First-principles data

With r²SCAN, we obtain for La2Pt6Sb [C2/m] a L* value of 77, a CIE a* of 2, a b* coordinate in CIELAB colour space of 5 and a chroma in the CIE L*a*b* colour space of 5.